Calculated properties

| Compound | Symmetry | Case | Theory | Minimum optical phonon frequency ω_min at the Γ point (imaginary modes negative) [cm-1] |
|---|---|---|---|---|
| In7P2As2Sb3 | R3m | +1.2% uniaxial strain along [0001] | PET-OMat-S (machine-learned potential) | 19.98 |
| manganese metasilicate | #148 | -0.8% (0001) biaxial strain | DFT (r2SCAN) | 179.0 |
| NaO3 | P21 | - | DFT (r2SCAN) | 79.59 |
| Ga2AlN2As | #8 | - | DFT (PBEsol) | 96.85 |